## TlCu(CO3)(OH) (P63/m)
r2SCAN+rVV10 results
density: 5.64 g/cm3
energy above the convex hull of competing phases: 14 meV/atom
cohesive energy per atom: 4.63 eV per atom

## BaNiO2 (Cmcm)
DFT-PBE results
density: 5.88 g/cm3
energy above the convex hull of competing phases: -105 meV/atom
cohesive energy per atom: 5.03 eV per atom

## Li3TlHg2Te4 (I-4m2)
DFT-r2SCAN results
density: 6.43 g/cm3
energy above the convex hull of competing phases: 22 meV/atom
cohesive energy per atom: 2.33 eV per atom

## Na2Li3AuS3 (Aem2)
DFT-r2SCAN results
density: 3.65 g/cm3
energy above the convex hull of competing phases: 38 meV/atom
cohesive energy per atom: 3.33 eV per atom

## BaNi2P2 (I4/mmm)
r2SCAN+rVV10 results
density: 5.81 g/cm3
energy above the convex hull of competing phases: -5 meV/atom
cohesive energy per atom: 4.72 eV per atom
DOS at EF: 0.66 per eV per atom

## Nb3Mn8Al (P3m1)
DFT-r2SCAN results
density: 7.35 g/cm3
energy above the convex hull of competing phases: 24 meV/atom
cohesive energy per atom: 4.13 eV per atom
DOS at EF: 0.69 per eV per atom

## Cr2UO6 (Fddd)
r2SCAN+rVV10 results
density: 7.32 g/cm3
energy above the convex hull of competing phases: 44 meV/atom
cohesive energy per atom: 6.21 eV per atom
expt.: Cr2UO6 (phase not stated): density = 7.31 g/cm³ (calculated from X-ray cell, powder X-ray diffraction)

## K3CoO4 (Pnma)
r2SCAN+U results
density: 2.97 g/cm3
energy above the convex hull of competing phases: 42 meV/atom

## KNa2VO4 (Ama2)
DFT-r2SCAN results
density: 2.73 g/cm3
energy above the convex hull of competing phases: 49 meV/atom
cohesive energy per atom: 4.69 eV per atom

## double perovskite Ca2CrWO6
r2SCAN+U+rVV10 results
density: 6.08 g/cm3

## CsCrVCl6 (P3m1)
r2SCAN+rVV10 results
density: 2.90 g/cm3
cohesive energy per atom: 3.77 eV per atom

## γ-copper(I) iodide
r2SCAN+D4 results
density: 5.88 g/cm3
expt.: density = 5.62 g/cm³ (marshite, 298 K)

## GaMoO3 (R-3)
r2SCAN+U results
density: 6.56 g/cm3
energy above the convex hull of competing phases: 17 meV/atom

## lithium metaarsenate (R-3)
DFT-r2SCAN results
density: 2.60 g/cm3
energy above the convex hull of competing phases: 60 meV/atom
cohesive energy per atom: 4.25 eV per atom
expt.: LiAsO3 (C2/c): density = 3.66 g/cm³ (single crystal, pycnometry)

## Cs2YInF6 (Fm-3m)
DFT-r2SCAN results
density: 4.40 g/cm3
energy above the convex hull of competing phases: 90 meV/atom
cohesive energy per atom: 4.62 eV per atom

## NaLiMg2F6 (R3)
DFT-r2SCAN results
density: 2.97 g/cm3
energy above the convex hull of competing phases: 29 meV/atom
cohesive energy per atom: 4.65 eV per atom